Calculated properties

| formula | case | method | remark | segregation energy ΔE_seg from a bulk Cu substitutional site (negative if bound) [eV] |
|---|---|---|---|---|
| Pt at the Σ3 (112)[1-10] symmetric tilt grain boundary in fcc Cu | substituting for Cu on the boundary plane, one solute atom per 0.63 nm² | DFT-r2SCAN | this method missed its lab check | 0.05 |